First-principles data

Q: What does r2SCAN+rVV10, from the optical spectrum give for Ta₃O₇ (space group #119)?
A: The plasma frequency ω_p of the free electrons is 2.48 eV.

Q: What does r2SCAN+rVV10, from the optical spectrum give for NiSbTe (space group P3m1)?
A: The plasma frequency ω_p of the free electrons is 5.70 eV.

Task: estimate the r2SCAN, from the optical spectrum result for SrSn4As5 (space group R-3m).
Answer: plasma frequency ω_p of the free electrons 3.77 eV

Task: estimate the r2SCAN, from the optical spectrum result for NaBaNiGa (space group #63) (wavelength: 633, thickness: 10).
Answer: plasma frequency ω_p of the free electrons 2.45 eV

Task: estimate the PBEsol, from the optical spectrum result for Hf₄CN₂S₂ (space group #164) (wavelength: 633, thickness: 10).
Answer: plasma frequency ω_p of the free electrons 4.07 eV

Q: What does r2SCAN+rVV10, from the optical spectrum give for MgRhCuSn (space group #216)?
A: The plasma frequency ω_p of the free electrons is 6.91 eV.

Q: What does r2SCAN, from the optical spectrum give for Y₄NiCu₃Si₄ (space group #25)?
A: The plasma frequency ω_p of the free electrons is 3.85 eV.

Q: What does r2SCAN, from the optical spectrum give for MgTiPd₂ (space group #225)?
A: The plasma frequency ω_p of the free electrons is 4.91 eV.

Task: estimate the r2SCAN, from the optical spectrum result for LiPt₆Sb (space group #225).
Answer: plasma frequency ω_p of the free electrons 4.45 eV

Q: What does r2SCAN, from the optical spectrum give for Ti₃AlC₂ MAX phase?
A: The plasma frequency ω_p of the free electrons is 3.32 eV.

Q: What does r2SCAN+rVV10, from the optical spectrum give for BaSbTe₃F (space group #129)?
A: The plasma frequency ω_p of the free electrons is 7.22 eV.

Q: What does r2SCAN, from the optical spectrum give for cubic Laves phase CaPd₂?
A: The plasma frequency ω_p of the free electrons is 3.81 eV.

Q: What does PBE, from the optical spectrum give for Sc3CuC4 (space group Immm) (wavelength: 633, thickness: 10)?
A: The plasma frequency ω_p of the free electrons is 3.13 eV.

Task: estimate the r2SCAN, from the optical spectrum result for Na₂Pt₂B (space group #127).
Answer: plasma frequency ω_p of the free electrons 4.02 eV

Q: What does r2SCAN, from the optical spectrum give for AcTeS (space group #139)?
A: The plasma frequency ω_p of the free electrons is 5.29 eV.

Task: estimate the r2SCAN+rVV10, from the optical spectrum result for Na₂SnBi (space group #123).
Answer: plasma frequency ω_p of the free electrons 7.57 eV